Simulation summary

Within ωB97X-D3(BJ), gaseous Zr(NCO)(NMe2)3 (name: tris(dimethylamido)(isocyanato)zirconium) is found to have a Hirshfeld charge on Zr of 0.70 e, an isocyanato ligand Hirshfeld charge of -0.38 e and a Hirshfeld charge per dimethylamido ligand of -0.11 e.
Within ωB97X-D3(BJ), gaseous Zr(OMe)4(NHMe2)⁺ (doublet, in loosely held pieces, cation of: (dimethylamine)tetramethoxozirconium) (remark: DFT may falsely share the charge between the ion's pieces) is found to have a Hirshfeld charge on Zr of 0.89 e and a Hirshfeld spin on Zr of 0.00.